DFT results

| Crystal | Space group | Case | Theory | Remark | Result |
|---|---|---|---|---|---|
| rhombohedral ZrSc(0001) | R-3m | - | r2SCAN+D4 | - | WF 3.85 eV |
| CaZn3Sb8O16 | P2 | - | r2SCAN+rVV10 | - | net magnetization 0.00 μ_B/atom |
| hexagonal V2NS | P6_3/mmc | - | r²SCAN | - | net magnetization 0.00 μ_B/atom |
| monoclinic Au5Si3 | C2 | - | r²SCAN | - | transport spin polarisation Pt (negative for minority spin) 0.00 %; smallest principal plasma frequency 1.75 eV; free-carrier plasma frequency along the direction where it is highest 3.45 eV; product of bulk resistivity and electron mean free path 32.1 10⁻¹⁶ Ω m²; ρλ along the best axis 20.8 10⁻¹⁶ Ω m²; ρλ figure of merit along the least favorable axis 69.8 10⁻¹⁶ Ω m² |
| tetragonal MgCu2GeTe4 | I-42m | temperature: 300 | Boltzmann equation in r2SCAN | - | mean κ_lat at T = 300 K obtained by solving the phonon Boltzmann equation with r2SCAN force constants 6.38 W/(m K); lattice thermal conductivity along the least conductive direction at 300 K (BTE, r2SCAN) 5.53 W/(m K); lattice thermal conductivity anisotropy ratio κ_max/κ_min at 300 K (BTE, r2SCAN) 1.23; r2SCAN Boltzmann-equation mean phonon linewidth relative to frequency at 300 K 1.37 %; Wigner coherence term as a fraction of the total lattice thermal conductivity at 300 K (r2SCAN, Boltzmann transport) 1.29 % |
| trigonal Hf2N2Cl(0001) | P-3m1 | - | r²SCAN | - | WF 3.93 eV |
| CuAu-ordered Ga0.5Al0.5N | - | temperature: 300, grain: 20 | Boltzmann equation in PET-MAD, on a structure that the potential relaxed and DFT didn't | - | orientationally averaged κph at T = 300 K from the BTE with MLIP force constants 139.55 W/(m K); phonon thermal conductivity in the direction of highest conductivity at 300 K from Boltzmann transport calculations with an ML potential 150.03 W/(m K); min. principal κL (300 K, BTE, MLIP) 118.58 W/(m K); ratio of maximum to minimum directional lattice thermal conductivity at 300 K from the Boltzmann transport equation with a machine learning interatomic potential 1.27; mean lattice contribution to the thermal conductivity at 300 K with all elements monoisotopic (Boltzmann equation, machine-learnt potential) 149.12 W/(m K); mean relative phonon linewidth at 300 K (BTE, machine-learning potential) 0.30 % |
| monoclinic InAuSiTe4 | C2 | - | r²SCAN | - | density ρ 5.77 g/cc; signed distance to the hull of all other phases (positive above) 64 meV atom⁻¹; energy of cohesion 2.98 eV/atom |
| cubic HgPtMg2(331) | Fm-3m | - | r²SCAN | - | WF 4.07 eV |
| rhombohedral YTb5N4 | R-3m | - | r²SCAN | - | density ρ 8.35 g/cc; signed distance to the hull of all other phases (positive above) 25 meV atom⁻¹; DOS at the Fermi level 0.20 per eV per atom |
| hexagonal Al3Hf3C5 | P6_3/mmc | - | r²SCAN | - | net magnetization 0.00 μ_B/atom |
| orthorhombic NiMgO2 | Imma | - | r2SCAN+U | - | Λ50 (r2SCAN+U phonon BTE, 300 K) 493.3 nm; four-phonon contribution to the total scattering rate of heat-carrying phonons at 300 K (BTE, r2SCAN+U) 4.6 % |
| tetragonal InZnN2 | I-42d | - | G₀W₀@r2SCAN | - | G0W0 band narrowing at the Fermi level (r2SCAN starting point) 7 %; width of the occupied bands in r²SCAN-based single-shot GW 6.35 eV; quasiparticle renormalization factor Z at EF from G₀W₀ on top of r²SCAN 0.60 |
| cubic Al2BeS4(311) | Fd-3m | - | r²SCAN | - | surface energy 0.68 J/m² |
| Fe5B6 | Cmmm | - | phonons alone in PBEsol, with the spins held in order, at 300 K | - | electron mean free path due to electron-phonon scattering at 300 K 3.1 nm; resistivity due to electron-phonon scattering at 300 K 45.76 μΩ cm |
| cubic WTi(331) | Fd-3m | - | PBEsol | - | surface energy 2.67 J/m² |
| orthorhombic MgTm5CaS8 | Cmc2_1 | - | r²SCAN | - | formation energy from the elements -2.23 eV/atom |
| Ba3ScN3 | C2/m | - | r²SCAN | - | density ρ 5.50 g/cc; signed distance to the hull of all other phases (positive above) 114 meV atom⁻¹; energy of cohesion 4.45 eV/atom |
| monoclinic BeP2 | P2_1/c | - | r²SCAN | - | volume 16.3 Å3/atom |
| tetragonal W2Hf2BaK3O12 | P-4m2 | - | r²SCAN | - | density ρ 7.39 g/cc; signed distance to the hull of all other phases (positive above) 19 meV atom⁻¹; energy of cohesion 6.25 eV/atom; DOS at the Fermi level 0.18 per eV per atom |
| orthorhombic Cu2Nb3Hf2 | Cmmm | - | r²SCAN | - | incompressibility 148 GPa |
| rhombohedral TaZrPbTlO6(11-23) | R3m | - | r²SCAN | - | surface energy 0.97 J/m² |
| orthorhombic Ga2Sc | Imma | - | r²SCAN | - | intrinsic resistivity at 300 K 26.3 μΩ cm |
| trigonal ordered Mg0.2Zn0.8Se | P3m1 | - | HSE06 | - | theoretical bandgap energy 2.45 eV |
| monoclinic Cs4Ba3BiC4O12SeF3(102) | Pm | - | r2SCAN+rVV10 | may be polar | surface energy 0.44 J/m² |
| cubic SnInPd2 | Fm-3m | - | r²SCAN | - | formation energy from the elements -0.44 eV/atom |
| orthorhombic BiMgO4B | Pnma | - | HSE06 | - | theoretical direct gap Eg^dir 4.81 eV; density ρ 6.41 g/cc; signed distance to the hull of all other phases (positive above) 46 meV atom⁻¹ |
| rhombohedral AlBeAsSe | R3m | - | HSE06 | - | theoretical direct gap Eg^dir 3.16 eV; theoretical Eg (with SOC) 2.11 eV |
| olivine Fe2GeS4 | - | - | r²SCAN | - | formation energy from the elements -0.46 eV/atom |
| orthorhombic Pt2Mo(051) | Immm | - | r²SCAN | - | WF 5.19 eV |
| rhombohedral AlTaC2 | R-3m | - | PBEsol | - | shear elastic modulus 151 GPa; Young's modulus (Y) 381 GPa |
| trigonal Fe8Mn6V3TiSi6 | P-3m1 | - | r²SCAN | - | shear elastic modulus 150 GPa; Young's modulus (Y) 367 GPa |